DFT results

Within hybrid DFT (HSE06), zinc replacing manganese (Zn_{Mn}) in tetragonal CrMnAs (chromium manganese arsenide) [P4/nmm, No. 129] (1 in 8) (remark: doubtful: it includes the strain energy of another functional's geometry) is found to have a ΔE_sub of -0.20 eV.
Lead replacing aluminum (Pb_{Al}) (site 2 of 3) in trigonal Al₃In₃P₅Sb [P3m1, No. 156] (1 in 12) was studied in DFT-PBEsol, where its ΔE_sub equals 1.53 eV.
Sulfur replacing selenium (S_{Se}) in a sheet of SeSi₂ (1 in 16) was studied in hybrid DFT (HSE06), where its ΔE_sub equals -0.20 eV.
Chlorine replacing selenium (Cl_{Se}) (next to 3 Zr) in trigonal PtSe₂Te₂Zr [P3m1, No. 156] (1 in 8) was studied in mBEEF (remark: doubtful: it includes the strain energy of another functional's geometry), where its ΔE_sub equals -0.56 eV.
As substituting for Ge (next to 1 Ge, 1 Si and 2 Sn) in Sn3Ge3Si4 [Cm] (1 in 9) was studied in DFT (r2SCAN), where its ΔE_sub equals 0.47 eV.
Selenium replacing sulfur (Se_{S}) (site 3 of 4) in trigonal TiSn₃S₈ (titanium tin sulfide) [P3̄m1, No. 164] (1 in 24) was studied in rev-vdW-DF2, where its ΔE_sub equals 0.35 eV.
Zinc replacing niobium (Zn_{Nb}) in Cr3Si-type AlNb₃ (1 in 24) was studied in DFT (r2SCAN), where its ΔE_sub equals -0.05 eV.
Within MACE-MPA-0 (machine-learned potential), Hf substituting for Sc in ScTiMn4 [F-43m] (1 in 4) is found to have a ΔE_sub of -0.30 eV.
Hafnium replacing titanium (Hf_{Ti}) in tetragonal TiV intermetallic [P4/nmm, No. 129] (1 in 16) was studied in DFT-PBEsol, where its ΔE_sub equals 0.17 eV.
Within SG4, indium replacing zinc (In_{Zn}) (next to 12 Zn) in cubic TaZn₇ intermetallic [Fm3̄m, No. 225] (1 in 28) is found to have a ΔE_sub of 0.25 eV.
Rhenium replacing mercury (Re_{Hg}) in beta-HgS (1 in 16) was studied in DFT (LDA) (remark: doubtful: it includes the strain energy of another functional's geometry), where its ΔE_sub equals 2.27 eV.
Within hybrid DFT (HSE06), antimony replacing mercury (Sb_{Hg}) in monoclinic MgHgZnS₃ (magnesium mercury zinc sulfide) [C2, No. 5] (1 in 5) (remark: doubtful: it includes the strain energy of another functional's geometry) is found to have a ΔE_sub of 1.96 eV.
Indium replacing tin (In_{Sn}) (site 1 of 2) in triclinic MoReSn₂S₈ (molybdenum rhenium tin sulfide) [P1, No. 1] (1 in 6) was studied in rVV10, where its ΔE_sub equals 0.12 eV.
Within DFT (r2SCAN), aluminum replacing zinc (Al_{Zn}) (site 1 of 4) in monoclinic ordered Mg₀.₁₂₅Zn₀.₈₇₅O [C2/m, No. 12] (1 in 21) (remark: doubtful) is found to have a ΔE_sub of -2.04 eV.
Within DFT (r2SCAN), tantalum replacing niobium (Ta_{Nb}) in tetragonal NbRh intermetallic [P4/mmm, No. 123] (1 in 16) is found to have a ΔE_sub of -0.15 eV.
Within r²SCAN+D3(BJ), As substituting for S (site 1 of 2) in GaSH [P1] (1 in 8) is found to have a ΔE_sub of 2.32 eV.
Hafnium replacing chromium (Hf_{Cr}) in C15 Cr₂Ti (1 in 16) was studied in PET-OMat-S (machine-learned potential), where its ΔE_sub equals 1.54 eV.
Within DFT-PBEsol, iron replacing tin (Fe_{Sn}) (site 2 of 2) in tetragonal ordered Hg₀.₅Zn₀.₅SnSb₂ [I4̄, No. 82] (1 in 8) (remark: doubtful) is found to have a ΔE_sub of 1.54 eV.
Within r²SCAN+rVV10, lutetium replacing molybdenum (Lu_{Mo}) (site 1 of 2) in β′-MoO₃ (1 in 8) is found to have a ΔE_sub of 2.55 eV.
Within MACE-MPA-0 (machine-learned potential), S substituting for As (site 4 of 4) in Al2PAs [P1] (1 in 8) is found to have a ΔE_sub of -0.85 eV.
Al substituting for Si in TaIrSi [Pnma] (1 in 8) was studied in vdW-DF-C09 (remark: doubtful: it includes the strain energy of another functional's geometry), where its ΔE_sub equals 0.90 eV.
Within DFT-PBEsol, gold replacing platinum (Au_{Pt}) in monoclinic MnPt₂Ag intermetallic [P2/m, No. 10] (1 in 16) is found to have a ΔE_sub of 0.31 eV.
Within r²SCAN+rVV10, niobium replacing vanadium (Nb_{V}) in m-LaO₄V (1 in 4) is found to have a ΔE_sub of -0.15 eV.
Indium replacing cadmium (In_{Cd}) in tetragonal Ba₂CdH₆ (barium cadmium hydride) [I4/mmm, No. 139] (1 in 5) was studied in hybrid DFT (HSE06) (remark: doubtful: it includes the strain energy of another functional's geometry), where its ΔE_sub equals 1.23 eV.